Simulation summary

Within LAK on r2SCAN geometries, an O atom (bonded to 2 In and 2 Zn; 3.09 Å from the defect) at an O vacancy holding one H (charge -1; as H on metal; the missing O was bonded to 2 In and 1 Ga; nearest metals Ga at 1.5 Å, In at 1.8 Å, In at 2.3 Å, Zn at 3.1 Å and Zn at 3.2 Å) in a-InGaZnO4 model prepared by cooling at 3 K/ps (remark: such values missed their lab check; a learned potential made the glass; it may ionize in a larger cell; metals trap two of the electrons, and in HSE06 such forms are almost never as stable as charge +1) is found to have a quadrupole coupling C_Q of ¹⁷O of 2.24 MHz.